Formula, Symmetry, System, Functional, Remark, Result
rhombohedral lanthanum aluminum oxide, -, "nitrogen incorporated on the oxygen sublattice neighboring hydrogen in an interstitial position, C1-symmetric defect with net charge 0", r²SCAN, -, distance H···O (to the nearest acceptor that the defect's H faces) 2.02 Å; bond length N-H (at the defect) 1.005 Å; net spin moment 0 μB
tetragonal strontium titanium oxide, I4/mcm, "titanium vacancy neighboring hydrogen in an interstitial position, charge -3, C1 but nearly Cs symmetry, atom: the defect's H, with 1 O as neighbours", r²SCAN, the perfect host has unstable modes in r2SCAN, distance H···O (to the nearest acceptor that the O-H faces) 2.17 Å; distance O···O (to the nearest acceptor that the O-H faces) 2.87 Å; angle O-H···O (to the nearest acceptor that the O-H faces) 128 degrees
cubic scandium(III) oxide, -, "scandium vacancy neighboring hydrogen in an interstitial position, charge -2, C1 symmetry, atom: the defect's H, with 1 O as neighbours", r²SCAN, -, distance H···O (to the nearest acceptor that the O-H faces) 1.93 Å; distance O···O (to the nearest acceptor that the O-H faces) 2.81 Å; angle O-H···O (to the nearest acceptor that the O-H faces) 147 degrees
HfO2, Pca21, "interstitial H next to interstitial O, charge -1, at a 3-fold site of O, C1 symmetry", PBEsol at r²SCAN's lattice, -, distance H···O (to the nearest acceptor that the defect's H faces) 1.538 Å; bond length O-H (at the defect) 1.012 Å